- CaAg2GaS4 (I-42m), (100) surface, 16.9 Å film: HISS DOS near E_F (about ±0.2 eV) 0.255 states/eV per atom
- (100) MgHfZn surface (No. 129), t_film = 6.4 Å: HSE06 hybrid DFT DOS near E_F (about ±0.2 eV) 0.539 states/eV per atom